Simulation summary

Calculations on the rock salt LaTe(100) surface (space group Fm3̄m) (outermost layer LaTe, subsurface LaTe) with r2SCAN+rVV10 yield a WF of 2.86 eV.

Calculations on the CoTaB₂(100) surface (space group Pnma) (outermost layer Co, subsurface Ta) with DFT-r2SCAN yield a WF of 4.24 eV.